Simulation summary

When the reaction Rh(C2H4)2(Cp)* → Rh(cyclo[CCHCHCHCH])(C2H4)2* + H* on Rh(111) precovered with 5.7 NH per nm² (A = 1.57 nm²) is calculated with rev-vdW-DF2, the C-H distance in the transition state (breaking bond) is 1.52 Å, the magnitude of the transition state's imaginary frequency (rigid slab) is 686 cm-1, the net Bader charge on the adsorbate in the transition state is -0.12 e and the zero-point correction to the forward barrier is -0.20 eV. We ran RPBE ΔSCF on r²SCAN+rVV10 geometries on a surface Si atom (bonded to 3 Co and 2 Si, and to Cl and Ti of the adsorbate; level with the adsorbate-free surface's top heavy atom; one of 2 alike) beside intact adsorbed TiCl4 on pristine CoSi2(111) terminated by a complete Si–Co–Si triple layer (surface concentration Γ = 0.91 nm⁻²) (remark: its lab check passed, but had no case like this; at best metastable, as a reacted form is lower) and found that its core-level Si 2p3/2 binding energy (from the Fermi level, calibrated to one measured line) is 99.59 eV and its core-level Si 2p3/2 binding-energy shift (relative to the substrate's own line) is 0.09 eV.